Computed values

Li2 O7 P2 Pd1 (Imma), +0.75% uniaxial strain along [100] by PBE → theoretical bandgap energy 0.94 eV
B6As5N (P31m) by HSE06@PBE → theoretical bandgap energy 1.62 eV
theta-Al2O3 (C2/m) by HSE06@PBE → theoretical bandgap energy 6.29 eV; vs lab value: band gap = 7.4 eV (θ)
Ga1 In1 O6 Y2 (R3), at 12 GPa by PBE0@PBE → theoretical bandgap energy 5.51 eV